DFT results

We ran r2SCAN+rVV10 on AlEt3 adsorbed on a free sheet of graphene (coverage 0.77 per nm², intact) and found that its shortest nonbonded Al···C distance between adsorbate Al and surface C is 3.36 angstrom.